First-principles data

1. TaW6 (R-3), (10-10) surface, 10.3 Å film: HSE06 calculated band gap 0.00 eV
2. ZnPtBa(11$\bar{2}$0) surface (P6$_{3}$/mmc, no. 194), slab thickness = 4.4 Å: r2SCAN+SOC calculated band gap 0.00 eV
3. Zn$_{6}$IrBa$_{2}$ (P$\bar{3}$m1, no. 164): HSE06 calculated band gap 0.00 eV
4. Zr3FeAl3Si2 (P-62m), (10-10) surface, 17.1 Å film: HSE06 calculated band gap 0.00 eV